Calculated properties

| Formula | Symmetry | Theory | Result |
|---|---|---|---|
| orthorhombic Ag5 In7 Sr1 | #44 | r²SCAN | n(Ag 4d) per atom summed over filled states 9.8; barycentre of the filled part of the Ag 4d band referenced to the Fermi energy -5.31 eV; n(In 5s) per atom summed over filled states 1.3; barycentre of the filled part of the In 5s band referenced to the Fermi energy -5.49 eV; n(In 5p) per atom summed over filled states 2.3; barycentre of the filled part of the In 5p band referenced to the Fermi energy -3.29 eV |
| triclinic Ag2 Ce1 F8 Zn1 | #2 | r²SCAN | n(Ag 4d) per atom summed over filled states 9.9; occupied Ag 4d band centre relative to the VBM -0.66 eV; n(Ce 5d) per atom summed over filled states 1.1; occupied Ce 5d band centre relative to the VBM -5.18 eV; n(Ce 4f) per atom summed over filled states 0.8; occupied Ce 4f band centre relative to the VBM -3.08 eV |